Q: What does PBEsol give for naquite (iron monosilicide)?
A: The lowest optical phonon at the zone centre (negative if imaginary) is 212.6 cm⁻¹, the mean lattice thermal conductivity at 300 K is 23.46 W/(m K) and the mean lattice thermal conductivity at 300 K with a single isotope of each element is 24.01 W/(m K).
Experimentally, FeSi (P213) has a thermal conductivity of 10.1 W/(m K) (293 K).